Simulation summary

Sn8Cu2AuIn [I4/mmm] | GGA-PBEsol | formation energy from the elements: 0.00 eV atom⁻¹
AgYLaCa [P4mm] | DFT-LDA | formation energy from the elements: -0.14 eV atom⁻¹
Fe4GaAlSn2 [Pmmm] | DFT-LDA (remark: doubtful: it includes the strain energy of another functional's geometry) | formation energy from the elements: 0.02 eV atom⁻¹
SrO2 [C2/c] | MACE-MPA-0 (machine-learned potential) | formation energy from the elements: -2.08 eV atom⁻¹; vs experiment: SrO2 (I4/mmm): formation enthalpy = -633.4 kJ/mol (298 K)
Ca2C4N4Se3S [P1] | MACE-MPA-0+D3(BJ) (machine-learned potential) | formation energy from the elements: -0.42 eV atom⁻¹
KAsS2 [P-3m1] | BEEF-vdW | formation energy from the elements: -0.57 eV atom⁻¹
RhIrRuW [Pmmm] | r²SCAN | formation energy from the elements: -0.24 eV atom⁻¹
Cr3VS6 [R-3] | MACE-MPA-0 (machine-learned potential) (remark: not the ground state) | formation energy from the elements: -0.76 eV atom⁻¹
CuSrLiCl6 [P312] | r²SCAN | formation energy from the elements: -1.59 eV atom⁻¹
Al3NiZnIrZr3 [P-6] | SOGGA | formation energy from the elements: -0.69 eV atom⁻¹
Ti2AuAs3 [P-4m2] | DFT-LDA | formation energy from the elements: -0.58 eV atom⁻¹
Al5P3AsSb [R3m] | r²SCAN | formation energy from the elements: -0.58 eV atom⁻¹
Sn2Cl3Br [Cmcm] | rVV10 | formation energy from the elements: -1.09 eV atom⁻¹
Ir2ZrSc [Cmmm] | r2SCAN+SOC (remark: doubtful: it includes the strain energy of another functional's geometry) | formation energy from the elements: -1.02 eV atom⁻¹
V6GeSn5 [P3m1] | MS-B86bl (remark: doubtful: it includes the strain energy of another functional's geometry) | formation energy from the elements: 0.76 eV atom⁻¹
Ag3Ni [P4/mmm] | GGA-PBEsol | formation energy from the elements: 0.14 eV atom⁻¹